First-principles data

formula & symmetry & theory & result \\
\hline
monoclinic rubidium hydrogen sulphate & P2$_1$/c & r²SCAN & rms displacement along one axis at 0 K (Rb) 0.055 Å; rms displacement along one axis at 0 K (H) 0.128 Å; rms displacement along one axis at 0 K (S) 0.052 Å; rms displacement along one axis at 0 K (O) 0.077 Å \\
cubic Br$_3$CLiN$_2$Sr$_2$ & Fd$\bar{3}$m & r²SCAN & rms displacement along one axis at 0 K (Li) 0.116 Å; rms displacement along one axis at 0 K (Sr) 0.047 Å; rms displacement along one axis at 0 K (C) 0.059 Å; rms displacement along one axis at 0 K (N) 0.065 Å; rms displacement along one axis at 0 K (Br) 0.054 Å \\
Ba2WO5 & Pnma & r²SCAN & rms displacement along one axis at 0 K (Ba) 0.038 Å; rms displacement along one axis at 0 K (W) 0.029 Å; rms displacement along one axis at 0 K (O) 0.062 Å \\
BaCaAgBi & F-43m & r2SCAN+rVV10 & rms displacement along one axis at 0 K (Ba) 0.042 Å; rms displacement along one axis at 0 K (Ca) 0.062 Å; rms displacement along one axis at 0 K (Ag) 0.059 Å; rms displacement along one axis at 0 K (Bi) 0.038 Å \\
Ba6Zn6ZrS14 & I4/mcm & r2SCAN+rVV10 & rms displacement along one axis at 0 K (Ba) 0.042 Å; rms displacement along one axis at 0 K (Zn) 0.047 Å; rms displacement along one axis at 0 K (Zr) 0.039 Å; rms displacement along one axis at 0 K (S) 0.055 Å \\
trigonal Cu$_3$LaS$_3$ & P$\bar{3}$1m & r²SCAN & rms displacement along one axis at 0 K (La) 0.035 Å; rms displacement along one axis at 0 K (Cu) 0.054 Å; rms displacement along one axis at 0 K (S) 0.050 Å \\
quadruple perovskite YCu3Fe4O12 & Im-3 & r2SCAN+U & rms displacement along one axis at 0 K (Y) 0.042 Å; rms displacement along one axis at 0 K (Cu) 0.036 Å; rms displacement along one axis at 0 K (Fe) 0.038 Å; rms displacement along one axis at 0 K (O) 0.054 Å \\
NbIrSi & Pnma & r²SCAN & rms displacement along one axis at 0 K (Nb) 0.033 Å; rms displacement along one axis at 0 K (Ir) 0.026 Å; rms displacement along one axis at 0 K (Si) 0.042 Å \\
Na5Al(PO4)2F2 & P-3 & r²SCAN & rms displacement along one axis at 0 K (Na) 0.066 Å; rms displacement along one axis at 0 K (Al) 0.044 Å; rms displacement along one axis at 0 K (P) 0.040 Å; rms displacement along one axis at 0 K (O) 0.061 Å; rms displacement along one axis at 0 K (F) 0.059 Å \\
monoclinic dicesium plutonyl tetrachloride & C2/m & r2SCAN+rVV10 & rms displacement along one axis at 0 K (Cs) 0.051 Å; rms displacement along one axis at 0 K (Pu) 0.037 Å; rms displacement along one axis at 0 K (O) 0.076 Å; rms displacement along one axis at 0 K (Cl) 0.066 Å \\
orthorhombic Fe$_2$RbSe$_3$ & Cmcm & r2SCAN+rVV10 & rms displacement along one axis at 0 K (Rb) 0.058 Å; rms displacement along one axis at 0 K (Fe) 0.047 Å; rms displacement along one axis at 0 K (Se) 0.049 Å \\
monoclinic O$_5$PdSe$_2$ & C2/c & r2SCAN+rVV10 & rms displacement along one axis at 0 K (Pd) 0.038 Å; rms displacement along one axis at 0 K (Se) 0.040 Å; rms displacement along one axis at 0 K (O) 0.061 Å \\
cubic NPt$_2$Zr$_4$ & Fd$\bar{3}$m & r²SCAN & rms displacement along one axis at 0 K (Zr) 0.035 Å; rms displacement along one axis at 0 K (Pt) 0.032 Å; rms displacement along one axis at 0 K (N) 0.054 Å \\
δ-caesium lead triiodide & - & r2SCAN+rVV10 & rms displacement along one axis at 0 K (Cs) 0.053 Å; rms displacement along one axis at 0 K (Pb) 0.043 Å; rms displacement along one axis at 0 K (I) 0.050 Å \\
hexagonal CrGe$_3$La & P6$_3$/mmc & r²SCAN & rms displacement along one axis at 0 K (La) 0.036 Å; rms displacement along one axis at 0 K (Cr) 0.044 Å; rms displacement along one axis at 0 K (Ge) 0.041 Å \\
hexagonal Cu$_9$Mg$_2$Y & P6$_3$/mmc & r²SCAN & rms displacement along one axis at 0 K (Y) 0.042 Å; rms displacement along one axis at 0 K (Mg) 0.060 Å; rms displacement along one axis at 0 K (Cu) 0.044 Å \\